Ba2SrZr3O9 [P-3m1] by DFT-PBE => average volume per atom 15 A^3/atom
tungsten(IV) sulfide, freestanding sheet by DFT-PBE => computed smallest valence-to-conduction band gap at the same k-point 1.837 eV
Ti$_2$Hf [C2/m, #12], -1.2% [001] uniaxial strain by DFT-PBE => longest center-to-vertex distance in the Hf coordination polyhedron 3.122 Å, average lateral strain 0.383 %
MoCr$_4$NbC$_6$ [P$\bar{6}$m2, #187] by DFT-PBEsol => D(E) averaged from about 0.4 eV below to about 0.4 eV above E$_F$ 0.410 states/eV per atom
CrTiCSi [R3m, #160], -1.5% [0001] uniaxial strain by DFT-PBEsol => computed band gap 0.0 eV
Fe$_3$RuSi$_4$ [R3, #146], +0.5% biaxial strain parallel to (0001) by DFT-PBE => average volume per atom 12 A^3/atom
Ga$_6$P$_5$As [C222, #21] by DFT-PBEsol => ΔH$_f$ -0.4 eV per atom
Pt$_5$Ba [P6/mmm, #191], -1.5% biaxial strain parallel to (0001) by SevenNet-0 (machine-learned potential) => strain energy per atom 5.114 meV/atom, mean biaxial stress (tension positive) -2.834 GPa
Zn$_6$TeSe$_5$ [R32, #155], at the lattice parameters of Mn$_6$TeSe$_5$ by DFT-PBE => average nearest-neighbour interatomic distance 2.614 Å, average of the 8 shortest interatomic distances from the Zn site 2.814 Å
plumbous oxide, freestanding sheet, in-plane ε$_{xx}$ = ε$_{yy}$ = -2% by DFT (LDA) => EA 2.2 eV
Pb$_3$Si [R3m, #160] by DFT (LDA) => average volume per atom 32 A^3/atom
PtZrS$_2$Se$_2$ [P2/m, #10] by PET-OMat-S (machine-learned potential) (remark: doubtful: it includes the strain energy of another functional's geometry) => ΔH$_f$ -0.8 eV per atom